Calculated properties

Al4Zn [#166] was studied in r²SCAN, where its V/N equals 15.7 Å^3/atom.
AuAgCaSi2 [#119] was studied in r²SCAN, where its V/N equals 18.9 Å^3/atom.
OsRhO4 [#65] was studied in r²SCAN, where its V/N equals 10.6 Å^3/atom.
Within r²SCAN, Al2CuAc3O9 [#164] is found to have a V/N of 11.7 Å^3/atom.
TiRhSr2O6 [#225] was studied in r²SCAN, where its V/N equals 11.9 Å^3/atom.
Within r²SCAN, Mg3PtAu [Fmmm] is found to have a V/N of 18.5 Å^3/atom.
Within r²SCAN, Nb2Ta5 [#139] is found to have a V/N of 18.0 Å^3/atom.
Cr2MnSe4 [#227] was studied in r²SCAN, where its V/N equals 21.6 Å^3/atom.